When MgHgZn2S4 in Cm is calculated with SevenNet-l3i5 (machine-learned potential), the elastic Debye temperature is 256.7 K.